Crystal, Case, Functional, Remark, Thermochemical threshold energy at 0 K [eV]
polar dissociation of an isolated TiCl2Br2 molecule to TiCl2Br⁺ and Br⁻ by electron impact, -, ωB97M-V//ωB97X-D3(BJ), not checked against measurements, 8.71
the gas-phase dissociative electron attachment e⁻ + CH2F → CHF + H⁻, -, CCSD(T)//ωB97X-D3(BJ), not checked against measurements, 3.27
gas-phase dissociative electron attachment e⁻ + HiPr-amd → (CH3)2CHNC(CH3)NH + iPr⁻, "parent molecule: N,N'-diisopropylacetamidine", r2SCAN-D4//ωB97X-D3(BJ), not checked against measurements, 3.43
gas-phase negative ion formation via e⁻ + SiHFClI → SiHFCl + I⁻, -, r2SCAN-D4//ωB97X-D3(BJ), not checked against measurements, 0.16
gas-phase dissociative electron attachment e⁻ + SnF(dmamp) → SnF⁻ + dmamp, dmamp: 1-dimethylamino-2-methyl-2-propoxo, B2GP-PLYP-D3(BJ)//ωB97X-D3(BJ), not checked against measurements, 3.49
gas-phase dissociative electron attachment e⁻ + BMeCl → BCl⁻ + CH3, -, ωB97M-V//ωB97X-D3(BJ), not checked against measurements, 2.83
gas-phase dissociative ionization e⁻ + Zn(allyl)2 → Zn(allyl)⁺ + allyl + 2 e⁻, -, CCSD(T)//ωB97X-D3(BJ), not checked against measurements, 9.46
gas-phase dissociative ionization e⁻ + CF3CF2CHF2 → n-C3F7 + H⁺ + 2 e⁻, "parent molecule: 1,1,1,2,2,3,3-heptafluoropropane", PBE0-D3(BJ)//ωB97X-D3(BJ), -, 17.77
polar dissociation of an isolated NbFCl4 molecule to NbCl4⁺ and F⁻ by electron impact, -, B2GP-PLYP-D3(BJ)//ωB97X-D3(BJ), not checked against measurements, 8.84
gas-phase dissociative electron attachment e⁻ + AsCl2(SMe) → AsCl2⁻ + SMe, -, CCSD(T)//ωB97X-D3(BJ), not checked against measurements; a ground state's spin is unsure, 0.70
the gas-phase dissociative electron attachment e⁻ + SnCl(NH2)2 → SnCl(NH2)⁻ + NH2, -, PBE0-D3(BJ)//ωB97X-D3(BJ), not checked against measurements, 0.34
gas-phase dissociative electron attachment e⁻ + ZrCpF → ZrCp⁻ + F, -, PBE0-D3(BJ)//ωB97X-D3(BJ), not checked against measurements, 6.09
the gas-phase dissociative electron attachment e⁻ + BMeCl2 → BCl2⁻ + CH3, -, CCSD(T)//ωB97X-D3(BJ), not checked against measurements, 3.06
the gas-phase ion-pair formation e⁻ + GeHF2Cl → GeHFCl⁺ + F⁻ + e⁻, -, ωB97M-V//ωB97X-D3(BJ), not checked against measurements, 10.50
the gas-phase dissociative electron attachment e⁻ + GaHFCl → GaHF + Cl⁻, -, PBE0-D3(BJ)//ωB97X-D3(BJ), not checked against measurements, 0.76
SnH2⁺ (weakly bound adduct) + H⁻ channel in electron-impact dipolar dissociation of gas-phase SnH3, -, CCSD(T)//ωB97X-D3(BJ), not checked against measurements, 9.04
gas-phase electron-impact dissociative ionization e + WCl3(NH2) → WCl3⁺ + NH2 + 2e, -, CCSD(T)//ωB97X-D3(BJ), not checked against measurements; a ground state's spin is unsure, 11.80
gas-phase negative ion formation via e⁻ + CuFCl → CuF⁻ + Cl, -, ωB97M-V//ωB97X-D3(BJ), not checked against measurements, 1.70
"e + NbH → Nb+ + H- + e (ion-pair production, gas phase)", -, CCSD(T)//ωB97X-D3(BJ), not checked against measurements; an atom's spin-orbit lowering may be too small, 8.73
the gas-phase dissociative ionization e⁻ + GaCl2(NHtBu) → GaCl(NHtBu)⁺ + Cl + 2 e⁻, -, r2SCAN-D4//ωB97X-D3(BJ), not checked against measurements, 11.25
the gas-phase ion-pair formation e⁻ + MoF4(OH) → MoF4⁺ + OH⁻ + e⁻, -, CCSD(T)//ωB97X-D3(BJ), not checked against measurements; some of this molecule's thresholds have a large triples correction, 11.16
gas-phase dissociative electron attachment e⁻ + GaMe(iPr) → GaMe + iPr⁻, -, PBE0-D3(BJ)//ωB97X-D3(BJ), not checked against measurements, 1.43
gas-phase negative ion formation via e⁻ + IrCl(PF3)2 → Ir(PF3)2⁻ + Cl, -, ωB97M-V//ωB97X-D3(BJ), not checked against measurements, 1.75
gas-phase dissociative ionization e⁻ + GeH2(vinyl) → GeH2⁺ (as loosely held pieces) + C2H3 + 2 e⁻, -, ωB97M-V//ωB97X-D3(BJ), not checked against measurements, 11.23